{"compound": "amorphous InGaZnO4 of low density (5.24 g/cm³)", "system": "O atom (bonded to 2 Ga and 1 Zn at 1.83 to 1.92 Å), defect-free, quenched sample 2", "method": "LAK on r2SCAN geometries", "remark": "such values missed their lab check; a learned potential made the glass", "¹⁷O quadrupolar coupling constant C_Q [MHz]": 5.02}